According to rev-vdW-DF2//r²SCAN+rVV10, the reaction HI(g) → I(surface) + 1/2 H2(g) on I/RuAl(110) with 4.0 I atoms nm⁻² adsorbed on the originally clean surface (periodic surface cell, 1.00 nm² in area) (remark: r2SCAN+rVV10 missed its lab check; r2SCAN+rVV10's magnetism here may be an artefact) has an average ΔE of reaction over the coverage range from zero to the present coverage of -2.15 eV. According to r²SCAN+rVV10, the reaction 1/2 H2(g) → H(surface) on Cu(110) surface carrying 16.7 adsorbed hydrogen atoms per nm², with no termination before adsorption (periodic surface cell, 0.72 nm² in area) (remark: this method missed its lab check; a rebuilt layer, which a real surface needn't reach) has an average ΔE of reaction over the coverage range from zero to the present coverage of -0.22 eV and a mean reaction energy between 11.2 nm⁻² and this coverage of -0.03 eV. According to rev-vdW-DF2//r²SCAN+rVV10, the reaction NH3(g) → N(surface) + 3/2 H2(g) on initially bare Mo(110), after adsorbing 1.2 N per nm² (0.84 nm² cell) (remark: r2SCAN+rVV10 missed its lab check) has an average ΔE of reaction over the coverage range from zero to the present coverage of -0.86 eV. According to HSE06//r²SCAN+rVV10, the reaction HF(g) → HF(surface, split or whole) on initially bare C-type (bixbyite) Y2O3(111) after HF adsorption to a surface coverage of 0.5 per square nanometer (periodic surface cell, 1.94 nm² in area) (remark: not checked against measurements) has an average ΔE of reaction over the coverage range from zero to the present coverage of -2.79 eV. According to HSE06//r²SCAN+rVV10, the reaction HF(g) → HF(surface, split or whole) on restructured bare (001) surface of monoclinic HfO2 following uptake of 0.9 HF per nm² (periodic surface cell, 1.05 nm² in area) (remark: not checked against measurements) has an average ΔE of reaction over the coverage range from zero to the present coverage of -2.62 eV. According to RPBE//r²SCAN+rVV10, the reaction Cl(g) → Cl(surface) on 2D MoS2 (one monolayer thick) after uptake of 11.5 Cl atoms per nm² (periodic surface cell, 1.40 nm² in area) (remark: not checked against measurements; a rebuilt layer, which a real surface needn't reach) has an average ΔE of reaction over the coverage range from zero to the present coverage of -0.97 eV. According to rev-vdW-DF2//r²SCAN+rVV10, the reaction H(g) → H(surface) on Rh(111) surface carrying 5.4 adsorbed hydrogen atoms per nm², with no termination before adsorption (periodic surface cell, 0.75 nm² in area) (remark: r2SCAN+rVV10 missed its lab check; its electronic state is in doubt; r2SCAN+rVV10's magnetism here may be an artefact) has an average ΔE of reaction over the coverage range from zero to the present coverage of -2.95 eV. At the HSE06//r²SCAN+rVV10 level, the reaction O(surface) + 1/2 S2(g) → S(surface) + 1/2 O2(g) on initially bare bixbyite In2O3(111), after replacing 3.4 O per nm² by S (1.78 nm² cell) (remark: not checked against measurements) shows an average ΔE of reaction over the coverage range from zero to the present coverage of 0.38 eV. According to RPBE//r²SCAN+rVV10, the reaction 1/2 Cl2(g) → Cl(surface) on Ag(111) surface carrying 13.9 adsorbed chlorine atoms per nm², with no termination before adsorption (periodic surface cell, 0.86 nm² in area) (remark: r2SCAN+rVV10 missed its lab check; a rebuilt layer, which a real surface needn't reach) has an average ΔE of reaction over the coverage range from zero to the present coverage of -0.91 eV and a mean reaction energy between 10.4 nm⁻² and this coverage of -0.84 eV. According to rev-vdW-DF2//r²SCAN+rVV10, the reaction O(surface) + 2 HF(g) → 2 F(surface) + H2O(g) on fluorine-modified α-quartz SiO2(0001), obtained from the bare siloxane-terminated surface by replacing 1.4 O/nm² with 2 F apiece (periodic surface cell, 1.44 nm² in area) (remark: not checked against measurements) has an average ΔE of reaction over the coverage range from zero to the present coverage of -1.66 eV and a mean reaction energy between 0.7 nm⁻² and this coverage of -1.59 eV. According to r²SCAN+rVV10, the reaction HI(g) → I(surface) + 1/2 H2(g) on (010) surface of NiSi (indexed in Pnma with b as the shortest axis), initially clean, following adsorption of 7.1 iodine atoms per nm² (periodic surface cell, 1.13 nm² in area) (remark: not checked against measurements; a rebuilt layer, which a real surface needn't reach; the starting surface has a lower form) has an average ΔE of reaction over the coverage range from zero to the present coverage of -1.53 eV. At the rev-vdW-DF2//r²SCAN+rVV10 level, the reaction Cl(g) → Cl(surface) on Cl/InP(110) with 8.2 Cl atoms nm⁻² adsorbed on the originally clean surface (periodic surface cell, 1.47 nm² in area) (remark: r2SCAN+rVV10 missed its lab check on metals; a rebuilt layer, which a real surface needn't reach) shows an average ΔE of reaction over the coverage range from zero to the present coverage of -3.04 eV. According to rev-vdW-DF2//r²SCAN+rVV10, the reaction NH2(surface) + 1/2 Cl2(g) → Cl(surface) + 1/2 N2(g) + H2(g) on rearranged form of amorphous Si3N4 with NH2 and NH, after replacing 2.6 NH2 per nm² by Cl (1.16 nm² cell) (remark: not checked against measurements; its edge-sharing tetrahedra may be unusually reactive; one patch of a glass that a learned potential made) has an average ΔE of reaction over the coverage range from zero to the present coverage of -0.44 eV. According to RPBE//r²SCAN+rVV10, the reaction N(surface) + 3 HCl(g) → 3 Cl(surface) + NH3(g) on initially bare GaN(10-10) after substitution of 4.1 N per nm², each by 3 Cl (periodic surface cell, 0.99 nm² in area) (remark: not checked against measurements; a rebuilt layer, which a real surface needn't reach) has an average ΔE of reaction over the coverage range from zero to the present coverage of -2.47 eV and a mean reaction energy between 3.0 nm⁻² and this coverage of -1.66 eV. According to r²SCAN+rVV10, the reaction 1/2 Br2(g) → Br(surface) on Ru(0001) surface carrying 11.9 adsorbed bromine atoms per nm², with no termination before adsorption (periodic surface cell, 0.76 nm² in area) (remark: this method missed its lab check; a rebuilt layer, which a real surface needn't reach) has an average ΔE of reaction over the coverage range from zero to the present coverage of -1.61 eV and a mean reaction energy between 7.9 nm⁻² and this coverage of -0.32 eV. At the RPBE//r²SCAN+rVV10 level, the reaction OH(surface) + HCl(g) → Cl(surface) + H2O(g) on hydroxylated h-La2O3(0001) (rearranged, surface OH) after OH → Cl substitution at 10.0 nm⁻² (periodic surface cell, 1.20 nm² in area) (remark: not checked against measurements; a rebuilt layer, which a real surface needn't reach) shows an average ΔE of reaction over the coverage range from zero to the present coverage of -0.80 eV and a mean reaction energy between 7.5 nm⁻² and this coverage of -1.31 eV. At the r²SCAN+rVV10 level, the reaction 1/2 S2(g) → S(surface) on Al(110) surface carrying 1.1 adsorbed sulfur atoms per nm², with no termination before adsorption (periodic surface cell, 0.90 nm² in area) (remark: this method missed its lab check) shows an average ΔE of reaction over the coverage range from zero to the present coverage of -2.63 eV. At the r²SCAN+rVV10 level, the reaction O(surface) + 2 HBr(g) → 2 Br(surface) + H2O(g) on rutile TiO2 with 0.9 substitutions per nm² (2 Br for one O) on its originally clean (110) facet (periodic surface cell, 1.15 nm² in area) (remark: not checked against measurements; a rebuilt layer, which a real surface needn't reach; sensitive to the slab's thickness) shows an average ΔE of reaction over the coverage range from zero to the present coverage of -1.35 eV. According to HSE06//r²SCAN+rVV10, the reaction NH2(surface) + 1/2 F2(g) → F(surface) + 1/2 N2(g) + H2(g) on AlN(10-10), with one NH2 on each top Al and one H on each top N, after replacing 2.2 NH2 per nm² by F (periodic surface cell, 0.93 nm² in area) (remark: not checked against measurements) has an average ΔE of reaction over the coverage range from zero to the present coverage of -3.28 eV. At the rev-vdW-DF2//r²SCAN+rVV10 level, the reaction H(g) → H(surface) on Si(100)-p(2×2) + 8.5 H/nm², adsorbed on the bare buckled-dimer surface (periodic surface cell, 1.18 nm² in area) (remark: r2SCAN+rVV10 missed its lab check on metals; a rebuilt layer, which a real surface needn't reach) shows an average ΔE of reaction over the coverage range from zero to the present coverage of -3.20 eV. At the r²SCAN+rVV10 level, the reaction 1/2 H2(g) → H(surface) on H/NiAl(110) with 1.1 H atoms nm⁻² adsorbed on the originally clean surface (periodic surface cell, 0.92 nm² in area) (remark: this method missed its lab check) shows an average ΔE of reaction over the coverage range from zero to the present coverage of -0.44 eV. At the rev-vdW-DF2//r²SCAN+rVV10 level, the reaction O(surface) + 2 HCl(g) → 2 Cl(surface) + H2O(g) on initially bare monoclinic ZrO2(-111), after replacing 0.8 O per nm² by 2 Cl each (1.33 nm² cell) (remark: not checked against measurements) shows an average ΔE of reaction over the coverage range from zero to the present coverage of -2.13 eV. According to r²SCAN+rVV10, the reaction HF(g) → HF(surface, split or whole) on hydroxylated wz-ZnO(0001) with a bridging OH density of 5.6 nm⁻², after HF adsorption to 1.8 nm⁻² (periodic surface cell, 1.08 nm² in area) (remark: not checked against measurements; a rebuilt layer, which a real surface needn't reach; the polar slab has an unscreened field) has an average ΔE of reaction over the coverage range from zero to the present coverage of -1.81 eV and a mean reaction energy between 0.9 nm⁻² and this coverage of -1.83 eV. According to RPBE//r²SCAN+rVV10, the reaction OH(surface) + HCl(g) → Cl(surface) + H2O(g) on InGaZnO4 (amorphous, OH-terminated, rearranged) with Cl substituted for OH at an areal density of 0.9 nm⁻² (periodic surface cell, 1.16 nm² in area) (remark: not checked against measurements; one patch of a glass that a learned potential made) has an average ΔE of reaction over the coverage range from zero to the present coverage of -0.96 eV.